Simulation summary

1. Rb<sub>3</sub>Cu<sub>8</sub>S<sub>6</sub> (C2/m, monoclinic), r2SCAN structure, axes b < c < a: HSE06 + Boltzmann transport with a constant mean free path (remark: the same calculation in r2SCAN missed its lab check; so anisotropic that a polycrystal's value can lie far from the mean) direction-averaged ordinary low-field Hall coefficient R<sub>H</sub> at 295 K (negative for electrons) -4.23 ×10⁻¹⁰ m³/C
2. Zr<sub>2</sub>Ga<sub>3</sub> (Fdd2, orthorhombic), r2SCAN structure, axes c < a < b: HSE06 + Boltzmann transport with a constant mean free path (remark: the same calculation in r2SCAN missed its lab check) ordinary Hall coefficient R<sub>0</sub> at 295 K in a weak field parallel to a (negative for electron-like carriers) 3.47 ×10⁻¹⁰ m³/C, ordinary Hall effect (OHE) coefficient in a weak b-axis magnetic field at 295 K (negative for electrons) 1.48 ×10⁻¹⁰ m³/C, ordinary Hall resistivity per unit field ρ<sub>H</sub>/B at 295 K for weak B along c (negative for electron-like conduction) 9.07 ×10⁻¹⁰ m³/C, direction-averaged ordinary low-field Hall coefficient R<sub>H</sub> at 295 K (negative for electrons) 4.67 ×10⁻¹⁰ m³/C
3. B2 YRh (Pm-3m), r2SCAN structure: PBEsol + Boltzmann transport with a constant relaxation time (remark: the same calculation in r2SCAN missed its lab check on Hall coefficients for a constant mean free path; the mean Hall coefficient's sign depends on the scattering that is assumed) weak-field ordinary Hall coefficient at 295 K 0.655 ×10⁻¹⁰ m³/C
4. TaBe<sub>12</sub> (I4/mmm, tetragonal), r2SCAN structure: HSE06 + Boltzmann transport with a constant mean free path (remark: the same calculation in r2SCAN missed its lab check) ordinary Hall coefficient R<sub>0</sub> at 295 K in a weak field parallel to a (negative for electron-like carriers) 3.16 ×10⁻¹⁰ m³/C, ordinary Hall resistivity per unit field ρ<sub>H</sub>/B at 295 K for weak B along c (negative for electron-like conduction) 2.97 ×10⁻¹⁰ m³/C, direction-averaged ordinary low-field Hall coefficient R<sub>H</sub> at 295 K (negative for electrons) 3.10 ×10⁻¹⁰ m³/C